{"formula": "Si diffusion along the Σ13 (510)[001] symmetric tilt grain boundary in bcc W", "xc": "RPBE", "remark": "the same calculation in r2SCAN missed its lab check", "segregation energy from its most stable site in bulk W (negative if bound) [eV]": -1.89}